Simulation summary

Within GGA-PBEsol, AgInSTe [I212121] is found to have a computed gap between filled and empty levels of 0.147 eV.
Within r2SCAN+rVV10+SOC, a S-for-C substitution in Ta3Al2C [No. 213] (1-in-4 replacement) is found to have a computed gap between filled and empty levels of 0.000 eV.
Se substituting for I (site 3 of 4) in HgI2Cl [P1] (1 in 16) was studied in HISS, where its computed gap between filled and empty levels equals 1.838 eV, its net spin moment of the cell equals 1 μB and its largest spin moment on one atom equals 0.485 μB.
A Pd-for-Si substitution in α-cristobalite SiO2 (1-in-8 replacement) was studied in HISS, where its computed gap between filled and empty levels equals 2.217 eV, its net spin moment of the cell equals 2 μB and its largest spin moment on one atom equals 0.749 μB.
Sc5In3N8 [No. 99] was studied in LDA, where its computed gap between filled and empty levels equals 0.017 eV.
Sr substituting for Ca (site 1 of 2) in Ca4SmB3O10 [Cm] (1 in 8) was studied in HSE06, where its computed gap between filled and empty levels equals 4.540 eV, its net spin moment of the cell equals 10 μB and its largest spin moment on one atom equals 4.873 μB.
An O-for-As substitution (site 3 of 3) in InGa5PAs5 [No. 3] (1-in-10 replacement) was studied in GGA-PBEsol, where its computed gap between filled and empty levels equals 0.000 eV.
A Ru-for-Ge substitution in Sr2GeO4 [No. 14] (1-in-4 replacement) was studied in MN12-SX, where its computed gap between filled and empty levels equals 3.002 eV.
A Pb-for-Ge substitution in GeSb4Se4 [No. 164] (1-in-4 replacement) was studied in SCAN+rVV10, where its computed gap between filled and empty levels equals 0.000 eV.
The neutral As self-interstitial in In6PAs2Sb3 [No. 8] (calculated in a cell of 24 atoms) was studied in r²SCAN, where its computed gap between filled and empty levels equals 0.000 eV.
A Si-for-P substitution (site 2 of 5) in In5AlP5Sb [No. 156] (1-in-15 replacement) was studied in r²SCAN (remark: doubtful: the moment doesn't fit the electron count, so bands are partly filled on this k-mesh), where its computed gap between filled and empty levels equals 0.000 eV.
Within optB88-vdW, a neutral In vacancy (site 2 of 6) in In6GaSb7 [P1] (28-atom cell) is found to have a computed gap between filled and empty levels of 0.000 eV.
Ta substituting for Cr in K2MgH4Cr2O10 [P-1] (1 in 6) was studied in DD-r2SCANH, where its computed gap between filled and empty levels equals 4.824 eV, its net spin moment of the cell equals 1 μB and its largest spin moment on one atom equals 0.853 μB.
The neutral F vacancy in KBrF4 [No. 140] (calculated in a cell of 24 atoms) was studied in SCAN0, where its computed gap between filled and empty levels equals 3.976 eV, its net spin moment of the cell equals 1 μB and its largest spin moment on one atom equals 0.449 μB.
An I-for-S substitution (site 2 of 3) in Cd5S3Te2 [No. 160] (1-in-12 replacement) was studied in GGA-PBEsol, where its computed gap between filled and empty levels equals 0.000 eV.
The neutral Mo vacancy (next to 3 S and 3 Se) in WMo2S3Se3 [No. 156] (calculated in a cell of 36 atoms) was studied in HSE06+D3(BJ) (remark: doubtful: the moment doesn't fit the electron count, so bands are partly filled on this k-mesh), where its computed gap between filled and empty levels equals 0.000 eV, its net spin moment of the cell equals 1.5 μB and its largest spin moment on one atom equals 0.261 μB.
The neutral Sn vacancy (site 2 of 2) in MgPbSn4Se6 [No. 10] (calculated in a cell of 24 atoms) was studied in rSCAN, where its computed gap between filled and empty levels equals 0.000 eV.
Br substituting for Se (4-fold site) in CaCr2Se4 [P2/m] (1 in 16) was studied in HSE06, where its computed gap between filled and empty levels equals 0.547 eV, its net spin moment of the cell equals 25 μB and its largest spin moment on one atom equals 3.659 μB.
Within DSH, the neutral O vacancy in Pb2AlTaO6 [No. 148] (calculated in a cell of 40 atoms) is found to have a computed gap between filled and empty levels of 1.948 eV.
An In-for-Cd substitution (site 2 of 2) in Cd2HgS3 [No. 156] (25% In-doped) was studied in r²SCAN, where its computed gap between filled and empty levels equals 0.000 eV and its computed widest gap near the Fermi level equals 0.225 eV.
A neutral P vacancy (next to 4 B) in AlB2P2As [P21] (48-atom cell) was studied in r²SCAN, where its computed gap between filled and empty levels equals 0.031 eV.
A neutral Cd vacancy (site 5 of 7) in Cd7Se6Te [R3m] (42-atom cell) was studied in r²SCAN, where its computed gap between filled and empty levels equals 0.000 eV.
Within HSE06, the neutral As self-interstitial in In5Al2PAs6 [No. 44] (calculated in a cell of 28 atoms) is found to have a computed gap between filled and empty levels of 0.000 eV.
Within HSE06, a Rh-for-Si substitution (site 2 of 2) in 4H-SiC (1-in-16 replacement) is found to have a computed gap between filled and empty levels of 0.000 eV.
Within HSE06, a Cs-for-Ba substitution in BaAuSb [No. 194] (1-in-8 replacement) is found to have a computed gap between filled and empty levels of 0.000 eV.
A Sb-for-Se substitution (site 2 of 2) in Zn6SSe2Te3 [No. 8] (1-in-4 replacement) was studied in GGA-PBEsol (remark: doubtful: it relaxed to a cell whose proportions differ from the given one's by over 8%), where its computed gap between filled and empty levels equals 0.000 eV.
In substituting for Ga in GaAl5N3P3 [P3m1] (1 in 4) was studied in GGA-PBEsol, where its computed gap between filled and empty levels equals 0.000 eV.
An In-for-Mo substitution (site 3 of 3) in WMo3Se4Te4 [No. 25] (1-in-6 replacement) was studied in r2SCAN+rVV10 (remark: doubtful: the moment doesn't fit the electron count, so bands are partly filled on this k-mesh), where its computed gap between filled and empty levels equals 0.000 eV.
A Cl-for-C substitution in AgBC4N4 [No. 215] (6.25% Cl-doped) was studied in GGA-PBEsol, where its computed gap between filled and empty levels equals 0.649 eV.
Within GGA-PBEsol, an I-for-Cl substitution (next to 1 Au) in Cs2AgAuCl6 [No. 139] (1-in-18 replacement) (remark: doubtful: two programs disagree under PBEsol) is found to have a computed gap between filled and empty levels of 0.474 eV.
Ge substituting for Bi in Ga2AsBi [I-42d] (25% Ge) was studied in HSE06, where its computed gap between filled and empty levels equals 0.000 eV.
Within HSE06, N substituting for O (4-fold site) in Rb2Li2ThO4 [C2/m] (1 in 16) is found to have a computed gap between filled and empty levels of 2.604 eV, a net spin moment of the cell of 1 μB and a largest spin moment on one atom of 0.704 μB.